First-principles data

Compound & Space group & Method & Energy of mixing ΔE_mix (reference states: Cs4SSe and K4SSe, both in space group R-3m) [meV atom⁻¹] \\
\hline
Cs2K2SSe & R3m & RPA@r2SCAN & 43.83 \\